DFT results

Si(111)/CaSi interface, with Ag segregated at the interface by r²SCAN => interfacial energy γ 0.57 J/m^2
I4/mmm Mn<sub>3</sub>Ga(001) on a P-4m2 InGaP<sub>2</sub>(100) [zincblende (110)] substrate by r²SCAN+rVV10 => minimum distance across the interface d<sub>min</sub> 2.34 Å, interfacial dipole energy -0.51 eV